DFT results

formula & symmetry & system & functional & remark & result \\
\hline
GaAs (gallium arsenide) & F-43m & Zn_i at the As core of the Lomer edge dislocation, Burgers vector 1/2⟨110⟩, line along ⟨110⟩, glide plane (001), core structure: 5/7 ring, one defect per 16.0 Å of line & HSE06 on r2SCAN geometries & the same calculation in r2SCAN missed its lab check in Si; may be much too strong, as the cell's other dislocations add to the shear; the crystal between the cell's cores is strongly sheared & dislocation binding energy (positive = attractive), EF at 47% of the gap above the VBM, charge 0 at the core and +2 in the bulk 1.20 eV; dislocation binding energy of the defect with charge 0, positive if attractive 1.49 eV \\
InP (indium phosphide) & F-43m & Te substituting for P at the In core of a 30° Shockley partial, Burgers vector 1/6⟨112⟩, line along ⟨110⟩, glide plane (111), core structure: glide set, with its core atoms paired along the line, one defect per 16.7 Å of line & r2SCAN & this method missed its lab check in Si; includes the potential of a charged line, which depends on the cell & dislocation binding energy of the defect with charge +1, positive if attractive 0.38 eV \\
SiC (silicon carbide) & F-43m & O_C at the perfect screw dislocation, Burgers vector 1/2⟨110⟩, line along ⟨110⟩, core structure: glide set, reconstructed with a double period, one defect per 12.3 Å of line & r2SCAN & this method missed its lab check in Si & defect–dislocation interaction energy, attraction counted as positive, Fermi energy 0.28 eV above the valence band edge 2.02 eV; defect–dislocation interaction energy, attraction counted as positive, Fermi energy 1.72 eV above the valence band edge 3.23 eV \\